Calculated properties

(110) PdP2 surface (C2/c), top layer a half layer of P, then Pd | r²SCAN | work function Φ: 4.55 eV
(100) spinel CuCo2S4 surface, top layer 2 S, then 2 Co | r²SCAN | work function Φ: 5.80 eV